Simulation summary

When Hᵢ (q = 0) in monoclinic GeHf₃O₈ (space group P2/m) (24 atoms/cell) is calculated with DFT-r2SCAN, the displacement d_max of the most displaced host atom is 0.191 Å. When S substituting for Ge (site 1 of 3) in SiGe (space group P3m1) (1 in 12) is calculated with DFT-r2SCAN, the lattice parameter a is 3.923 Å, the length of lattice vector c is 9.619 Å, the average distance from the dopant site to its 4 nearest neighbors is 2.519 Å and the change in average atomic volume is 0.166 %. When V_{Nb} (q = 0) (next to 4 Nb and 4 Ru) in tetragonal Nb₃Ru (space group P4/mmm) (32 atoms/cell) is calculated with HISS, the density of states N(E) averaged over approximately EF ± 0.4 eV is 0.559 states/eV per atom. We ran PBEsol+D3(BJ) on Cs2PbZn2S4 (space group C2/m) (remark: doubtful: it includes the strain energy of another functional's geometry) and found that its E_form is -1.04 eV atom⁻¹.